{"compound": "amorphous form of InGaZnO4", "system": "O atom (bonded to 2 In, 1 Ga and 1 Zn; 3.69 Å from the defect) at interstitial H (charge -1; as a hydroxyl; nearest metals Zn at 2.4 Å, Ga at 2.7 Å, In at 2.8 Å, In at 2.9 Å and Zn at 3.3 Å)", "method": "LAK on r²SCAN geometries", "remark": "such values missed their lab check; a learned potential made the glass; metals trap two of the electrons, and in HSE06 such forms are almost never as stable as charge +1; includes a lasting rearrangement of the glass", "¹⁷O quadrupolar coupling constant C_Q [MHz]": -3.46}